Simulation summary

MgO9V4 (P4/n)
functional: r2SCAN+U
rms displacement at 298 K (Mg, c): 0.098 Å
rms displacement at 298 K (Mg, perpendicular to c): 0.113 Å
rms displacement at 298 K (V, c): 0.079 Å
rms displacement at 298 K (V, perpendicular to c): 0.066 Å
rms displacement at 298 K (O, c): 0.092 Å
rms displacement at 298 K (O, perpendicular to c): 0.100 Å

Be2CaP2 (P-3m1)
functional: r²SCAN
rms displacement at 298 K (Ca, c): 0.082 Å
rms displacement at 298 K (Ca, perpendicular to c): 0.079 Å
rms displacement at 298 K (Be, c): 0.091 Å
rms displacement at 298 K (Be, perpendicular to c): 0.091 Å
rms displacement at 298 K (P, c): 0.072 Å
rms displacement at 298 K (P, perpendicular to c): 0.072 Å

AgIn3Sb2Te2 (P-4m2)
functional: r2SCAN+rVV10
rms displacement at 298 K (Te, c): 0.126 Å
rms displacement at 298 K (Te, perpendicular to c): 0.138 Å

ClHoO3Te (Pnma)
functional: r²SCAN
rms displacement at 298 K (Cl, a): 0.134 Å
rms displacement at 298 K (Cl, b): 0.188 Å
rms displacement at 298 K (Cl, c): 0.121 Å
rms displacement at 298 K (O, a): 0.135 Å
rms displacement at 298 K (O, b): 0.111 Å
rms displacement at 298 K (O, c): 0.126 Å

Y2CuGe4O12 (P-1)
functional: r²SCAN
rms displacement at 298 K (Ge, a): 0.081 Å
rms displacement at 298 K (Ge, b): 0.079 Å
rms displacement at 298 K (Ge, c): 0.085 Å
rms displacement at 298 K (O, a): 0.109 Å
rms displacement at 298 K (O, b): 0.109 Å
rms displacement at 298 K (O, c): 0.106 Å

In2AsP (I-42d)
functional: r2SCAN+rVV10
rms displacement at 298 K (In, c): 0.107 Å
rms displacement at 298 K (In, perpendicular to c): 0.107 Å
rms displacement at 298 K (As, c): 0.100 Å
rms displacement at 298 K (As, perpendicular to c): 0.100 Å
rms displacement at 298 K (P, c): 0.097 Å
rms displacement at 298 K (P, perpendicular to c): 0.099 Å

Ba3S5V (Pnma)
functional: r2SCAN+rVV10
rms displacement at 298 K (S, a): 0.116 Å
rms displacement at 298 K (S, b): 0.115 Å
rms displacement at 298 K (S, c): 0.117 Å

magnesium pyrovanadate (C2/c)
functional: r²SCAN
rms displacement at 298 K (O, a): 0.127 Å
rms displacement at 298 K (O, b): 0.113 Å
rms displacement at 298 K (O, c): 0.106 Å